First-principles data

At the LDA+SOC level, B₁₂AsP [R3m, No. 160] shows an average electron effective mass of 0.37 mₑ.

At the HSE06 hybrid DFT level, L12 TiIr₃ shows a mean density of states in a window of roughly ±0.4 eV centred on EF of 0.524 states/eV per atom.